Calculated properties

tetragonal barium molybdate(VI), phosphorus on the molybdenum site, 1 in 4 by AM05 → total spin moment ms of the cell 1 μB, largest local magnetic moment (spin contribution) 0.226 μB
trigonal Ga₇AlN₈ in P3m1, magnesium on the gallium site (site 2 of 7), 14.3% Mg by rMGGAC → total spin moment ms of the cell 0.946 μB, largest local magnetic moment (spin contribution) 0.609 μB
delafossite YCuO₂ in R-3m, phosphorus on the copper site, 1 in 13 by DFT (PBEsol) → total spin moment ms of the cell 2 μB, largest local magnetic moment (spin contribution) 0.444 μB
cubic BaF2 in Fm-3m, Cs substituting for Ba, 1 in 8 by DFT (PBEsol) → total spin moment ms of the cell 1 μB, largest local magnetic moment (spin contribution) 0.081 μB
monoclinic In₇GaTe₂Se₆ in Pm, neutral indium vacancy (site 2 of 7), 32-atom cell by rVV10 (remark: doubtful) → total spin moment ms of the cell 0.308 μB, largest local magnetic moment (spin contribution) 0.030 μB
kyanite (Al₂SiO₅) in P-1, iron on the silicon site (site 2 of 2), 1 in 4 by DFT (PBEsol) → total spin moment ms of the cell 4 μB, largest local magnetic moment (spin contribution) 3.069 μB
orthorhombic K₂PdO₂ in Cmc2₁, neutral lithium interstitial defect, 30-atom cell by DFT (r2SCAN) → total spin moment ms of the cell 1 μB, largest local magnetic moment (spin contribution) 0.672 μB
monoclinic potassium chromite in C2/m, platinum on the chromium site, 1 in 8 by LAK (remark: doubtful: the run may have ended in a false, metastable or unconverged electronic or spin state) → total spin moment ms of the cell 2 μB